Simulation summary

InZnPt₂Mg₂ (P-4m2) | WC (remark: doubtful) | density of states within about 0.4 eV of the Fermi level 0.403 states/eV per atom